Calculated properties

* MnRu2As in Fm-3m, Fe substituting for Ru, 1 in 16: DFT (r2SCAN) substitution energy E_sub 0.6 eV
* Sr3AlGaAs4 in #8: PET-OMat-S (machine-learned potential) Debye temperature (elastic) 205.9 K
* KTl in P63/mmc, (10-10) surface, 13.9 Å film: DFT (PBEsol) (remark: doubtful) electron work function 2.4 eV
* LaRu2B2, (010) film, about 9 Å thick: HISS computed band gap 0.0 eV
* WFe3 in Pm-3m, (111) surface, 6.2 Å film: MACE-MPA-0 (machine-learned potential) surface formation energy 2.6 J m-2
* Au4Ag3Al in #123, neutral silver on the gold site (Ag(Au)) (13-fold site), 32-atom supercell: DFT (r2SCAN) average outward movement of the atoms coordinating the defect site 0.002 angstrom, largest host-atom relaxation distance 0.060 angstrom
* Cs2ScTlI6 in #148, selenium substitutional on iodine (Se(I)), 1 of 18 replaced: DFT (r2SCAN) net spin magnetic moment per cell 1 Bohr magnetons, largest local magnetic moment (spin contribution) 0.363 Bohr magnetons
* Hf3Zn3N in #227, gallium substitutional on zinc (Ga(Zn)) (12-fold site), 1 of 12 replaced: vdW-DF-cx DOS near EF (about ±0.4 eV) 0.577 states/eV per atom
* MgTa3B8 in #191: DFT (r2SCAN) DOS near EF (about ±0.4 eV) 0.225 states/eV per atom
* Y4Zn3Al in #166: hybrid DFT (HSE06) DOS near EF (about ±0.4 eV) 0.579 states/eV per atom
* MgPd4Zn2Ga in #123, neutral palladium vacancy (V(Pd)), 32-atom supercell, referenced to the pure elements: hybrid DFT (HSE06) (remark: doubtful: it includes the strain energy of another functional's geometry) E_form 2.0 eV
* BaGd2PdO5 in #127, (101) surface plane, 8.7-Å-thick slab: hybrid DFT (HSE06) total magnetic moment per atom 1.6 μB per atom
* U2Co2In in #127, (100) surface plane, 11.0-Å-thick slab: DFT (PBEsol) surface formation energy 1.9 J m-2
* CsVF3 in Pm-3m, neutral H interstitial, 30-atom cell: LDA+U net spin magnetic moment per cell 1 Bohr magnetons, largest local magnetic moment (spin contribution) 2.745 Bohr magnetons
* Au4C6Se5S in #1: SOGGA (remark: doubtful: it includes the strain energy of another functional's geometry) E_f 0.3 eV atom⁻¹
* SnZrO3 in #99: DFT (PBEsol) average ε∞ 6.525, n_avg (long-wavelength limit, mean over directions) 2.554
* Cu2FeAlO4 in #164, (11-20) surface plane, 7.0-Å-thick slab: hybrid DFT (HSE06) ionization energy 5.3 eV
* TiCo2Al2 in #107, (100) surface plane, 11.2-Å-thick slab: hybrid DFT (HSE06) electron work function 3.8 eV
* SrNi2F6 in #162, (11-20) surface plane, 5.2-Å-thick slab: hybrid DFT (HSE06) total magnetic moment per atom 0.4 μB per atom
* SrAg2GaSn in #44, (010) surface plane, 4.5-Å-thick slab: r2SCAN+SOC surface formation energy 0.8 J m-2
* BaSr3Au4Sn2 in C2: DFT (r2SCAN) V/N 28 Å^3/atom
* BaCaAg2SeTeF2 in #44: SevenNet-l3i5 (machine-learned potential) polycrystalline shear wave velocity 1.637 km s⁻¹, Debye temperature (elastic) 193.3 K
* Y2TeSe in P4mm: vdW-DF3-opt1 computed band gap 0.0 eV
* MnNi3 in #194, (0001) surface plane, 6.1-Å-thick slab: DFT (PBEsol) electron work function 5.0 eV